Task: estimate the optB88-vdW result for Ti3Co2Al3 intermetallic (space group P-62m, No. 189).
Answer: formation energy -0.50 eV/atom

Task: estimate the rVV10 result for ordered Na0.5Li0.5VS2 (space group P-3m1, No. 164).
Answer: formation energy -1.22 eV/atom

Task: estimate the r2SCAN result for Pb7Se6Te (space group R3m, No. 160).
Answer: formation energy -0.46 eV/atom

Task: estimate the PET-OMat-S (machine-learned potential) result for RhPb2 (space group Fm-3m).
Answer: formation energy -0.01 eV/atom

Task: estimate the r2SCAN+SOC result for chalcopyrite MgSiP2.
Answer: formation energy -0.53 eV/atom

Q: What does PBEsol give for the tungsten zirconium carbide W2Zr3C5 (space group R-3m, No. 166)?
A: The formation energy is -0.50 eV/atom.

Task: estimate the OFR2 result for Co8NiAg (space group P3m1) (remark: doubtful: it includes the strain energy of another functional's geometry).
Answer: formation energy 0.12 eV/atom

Task: estimate the PET-OMat-S (machine-learned potential) result for the zirconium niobium platinum antimonide ZrNbPt12Sb2 (space group I4/mmm, No. 139).
Answer: formation energy -0.48 eV/atom

Task: estimate the PBEsol result for La4RuNi3 intermetallic (space group Pmm2, No. 25).
Answer: formation energy -0.25 eV/atom

Q: What does LDA give for the calcium lanthanum nickel arsenide CaLaNi4As4 (space group P4/mmm, No. 123) (remark: doubtful: it includes the strain energy of another functional's geometry)?
A: The formation energy is -0.78 eV/atom.

Q: What does OFR2 give for C8H14O6Se2 (space group P-1, No. 2) (remark: doubtful: it includes the strain energy of another functional's geometry)?
A: The formation energy is -0.41 eV/atom.

Q: What does SevenNet-l3i5 (machine-learned potential) give for ordered PbS0.25Se0.25Te0.5 (space group P4/mmm, No. 123)?
A: The formation energy is -0.44 eV/atom.

Task: estimate the r2SCAN result for the calcium gold antimonide Ca4Au3Sb (space group I4/mmm, No. 139).
Answer: formation energy -0.91 eV/atom

Task: estimate the r2SCAN result for CeLi2In (space group Fm-3m).
Answer: formation energy -0.30 eV/atom

Task: estimate the OFR2 result for the chromium tantalum niobium boride CrTa4NbB6 (space group P2/m, No. 10).
Answer: formation energy -0.52 eV/atom

Task: estimate the r2SCAN result for In2ScAlO6 (space group C2/m).
Answer: formation energy -2.60 eV/atom